First-principles data

La2OCl in R-3m by MACE-MPA-0 (machine-learned potential) -> G_VRH 38.22 GPa, Hill-averaged Young's modulus 97.67 GPa, single-crystal elastic constant C11 122.5 GPa, single-crystal elastic constant C12 41.79 GPa, single-crystal elastic constant C13 54.58 GPa, single-crystal elastic constant C33 112.8 GPa